First-principles data

- Si_3≡C• defect near the interface of SiO2 on the polar faces of 4H-SiC, 0.8 Å into the 4H-SiC from interface 2, the C face, (000-1), of 4H-SiC against SiO2, total charge +1, reaction: C-H → bare C + H on a nearby anion: HISS (remark: one path at one site in one model; the same calculation in HSE06 missed its lab check) energy of the transition state relative to the neutral passivated site alone and a hole at the valence edge of 4H-SiC 2.23 eV